Simulation summary

Task: estimate the r2SCAN result for an In atom (bonded to 6 O; 2.54 Å from the defect) at interstitial H (charge -1; as a hydroxyl; nearest metals Zn at 2.5 Å, In at 2.5 Å, In at 2.7 Å, Zn at 2.7 Å and Zn at 2.8 Å) in amorphous phase of InGaZnO₄ (270 K/ps quench) (remark: not checked against measurements; a learned potential made the glass; the structure isn't a minimum in HSE06; it may ionize in a larger cell; metals trap two of the electrons, and in HSE06 such forms are almost never as stable as charge +1; includes a lasting rearrangement of the glass; without the cell's charged background, about 0.2 eV higher per unit of positive charge; with the core hole its sign may differ).
Answer: initial-state In 1s binding-energy shift (relative to its element's mean in the defect-free film) 0.02 eV and initial-state In 1s binding-energy shift (relative to the same atom without the defect) -0.05 eV